Calculations on trigonal Lu3SSb2 in No. 164 with r2SCAN+SOC yield a mean density of states in a window of roughly ±0.2 eV centred on EF of 0.247 states/eV per atom.